Simulation summary

Task: estimate the PBEsol ΔSCF on r2SCAN+rVV10 geometries result for a surface Ga atom (bonded to 4 O, and to C of the adsorbate; 1.6 Å below the adsorbate-free surface's top heavy atom) beside intact adsorbed (3-dimethylaminopropyl)dimethylindium on clean amorphous InGaZnO<sub>4</sub> (coverage 0.86 per nm²) (remark: its lab check passed, but had no case like this; one small patch, and a learned potential made the glass; partly dissociated, with a bond stretched by over 18%; its calibration, in a metal, may not carry over; at best metastable, as a reacted form is lower).
Answer: Ga 2p3/2 binding energy (referenced to the vacuum level of the adsorbate-free surface, calibrated to one measured line) 1122.31 eV

Q: What does PBEsol ΔSCF on r2SCAN+rVV10 geometries give for F/GaN(0001) at θ = 0.75 F per surface Ga (remark: its lab check passed, but had no case like this; the slab has an unscreened polarization field; its calibration, in a metal, may not carry over)?
A: The Ga 2p3/2 binding energy (interior line, about 6 Å deep, referenced to the vacuum level, calibrated to one measured line) is 1123.95 eV.